compound	space group	system	theory	remark	substitution energy [eV]
Ir4 Sr1 Y1	F4̄3m	Ba_Sr, 1 in 4	DFT (PBEsol)	-	0.8
Rh3 Sn5 Y2	P2₁	Cd_Sn (site 5 of 5), 1 in 20	DFT (PBEsol)	-	1.1
S2 Ta1	R3̄m	Bi_Ta, 1 in 8	r2SCAN+D3(BJ)	doubtful: it includes the strain energy of another functional's geometry	4.0
Sb1 Sc1 Se2 Te1	P1	Br_Te (next to 2 Sb and 1 Sc), 1 in 6	PET-OMat-S+D3(BJ) (machine-learned potential)	-	-0.5
In5 Pt1 Zr1	P4/mmm	Fe_Pt, 1 in 4	PET-OMat-S (machine-learned potential)	-	1.4
Ag3 Al2 In1 Se6	I4̄	Zn_Al (site 3 of 3), 1 in 4	r2SCAN+rVV10	doubtful: it includes the strain energy of another functional's geometry	1.6
C2 Cr3 Si2 Ti1	P3m1	Cl_C (next to 3 Cr and 3 Ti), 1 in 8	MACE-MPA-0 (machine-learned potential)	-	2.3
Ni1 Ru2	Cmcm	Au_Ni, 1 in 12	SevenNet-l3i5 (machine-learned potential)	-	1.0
As3 Nb4 P3 Ta2	P1	Zr_Nb (site 3 of 4), 1 in 16	MS0	doubtful: it includes the strain energy of another functional's geometry	-0.5
Gd2 O3	Ia3̄	Cd_Gd (site 2 of 2), 1 in 16	DFT (r2SCAN)	-	8.0
Hg2 Mg1 Te3	P3m1	Bi_Te (site 3 of 6), 1 in 18	MACE-MPA-0+D3(BJ) (machine-learned potential)	-	1.3
Co1 Ge2 Pt1	P2₁/m	Au_Co, 1 in 8	vdW-DF2	doubtful: it includes the strain energy of another functional's geometry	1.2
Ge1 Ni3 S4	I4̄2m	Sb_Ni (site 1 of 2), 1 in 12	DFT-LDA	doubtful: it includes the strain energy of another functional's geometry	2.2
Ir4 Mg1 Sb3 Sr2	P4̄m2	Sn_Sb (5-fold site), 1 in 12	PET-MAD-S 1.6 (machine-learned potential)	-	0.2
C1 Mo1 N1 Zr1	P3	Nb_Zr (3-fold site), 1 in 9	AM05	doubtful: it includes the strain energy of another functional's geometry	0.3
Al3 As6 B2 In1	P1	Ga_B (site 1 of 2), 1 in 8	hybrid DFT (HSE06)	doubtful: it includes the strain energy of another functional's geometry	-2.5
Cu1 Ge2 Ir1 La1	I4̄m2	Co_Ir, 1 in 5	MACE-MPA-0 (machine-learned potential)	-	0.3
cubic double perovskite Sr₂AlNbO₆	-	Ir_Nb, 1 in 4	AM05	doubtful: it includes the strain energy of another functional's geometry	8.3
Nb1 S1	P3m1	Ag_Nb, 1 in 18	r2SCAN+SOC	doubtful: it includes the strain energy of another functional's geometry	2.0
Mg2SiO4	P-3m1	Ni substituting for Si, 1 in 6	DFT (PBEsol)	-	8.7
Mg1 N4 Zr3	I4/mmm	As_N (next to 2 Mg and 4 Zr), 1 in 20	DFT-LDA	doubtful: it includes the strain energy of another functional's geometry	5.0
C6 Nb3 Si2 W1	P3m1	Al_Si (site 1 of 2), 1 in 6	hybrid DFT (HSE06)	-	-0.4
C5 Ti4 W4	R3m	O_C (site 2 of 3), 1 in 10	hybrid DFT (HSE06)	-	-1.5
chalcopyrite ZnSiAs₂	-	Te_As, 1 in 16	r2SCAN+rVV10	-	1.5
Cu2 Nb3	I4/mmm	vanadium-for-niobium substitution (next to 2 Cu and 12 Nb), 1 in 15	MACE-MPA-0 (machine-learned potential)	-	0.2
Ca1 P4 Ru6	P6̄m2	Se_P (9-fold site), 1 in 12	DFT (r2SCAN)	-	2.2
Se4 Sn1 Zn2	I4̄	Pb_Sn, 1 in 5	vdW-DF	doubtful: it includes the strain energy of another functional's geometry	0.7
Ag1 Cu1 Si2 Sr1	I4̄m2	Zn_Ag, 1 in 5	DFT (PBEsol)	-	-0.2
La1 Mg2 P3 Zn1	P6₃/mmc	Sb_P (3-fold site), 1 in 18	hybrid DFT (HSE06)	-	0.9
Cu2 La1 Zn4	I4/mmm	Y_La, 1 in 4	r2SCAN+SOC	-	-0.3
Nb1 Si1	P2₁3	Ta_Nb, 1 in 16	PET-OMat-S (machine-learned potential)	-	0.1
Hf1 N5 Ti1 Zr3	I4mm	S_N (next to 4 Hf and 2 Zr), 1 in 25	r2SCAN+D3(BJ)	-	2.7